Calculated properties

Ta5N6 [P63/mcm], H trapped at a vacancy of Ta, the lowest of the inequivalent Ta sites, H next to 1 N | r2SCAN meta-GGA (remark: the real crystal is probably full of vacancies, unlike this ideal one) | nearest H–N separation: 1.04 Å | d(H–nearest occupied ideal N site): 1.04 Å | d(H–nearest vacant Ta site): 1.5 Å